Crystal	Symmetry	Theory	Result
IrTaO4	I41md	DFT-r2SCAN	density 10.66 g/cc; cohesive energy 6.47 eV per atom
La2CdAsP3	P21	DFT-r2SCAN	density 5.41 g/cc; energy above the lowest-energy combination of other phases 56 meV/atom; cohesive energy 4.21 eV per atom
Cs₂RbPd₃In₅	P-6m2, hexagonal	r2SCAN+rVV10	density 4.55 g/cc; energy above the lowest-energy combination of other phases 68 meV/atom; cohesive energy 2.98 eV per atom; electronic DOS g(E_F) 0.46 per eV per atom
Ag₈Cu₈Al₁₅TcS₃₂	P-4, tetragonal	DFT-r2SCAN	density 3.82 g/cc; energy above the lowest-energy combination of other phases 72 meV/atom; cohesive energy 4.11 eV per atom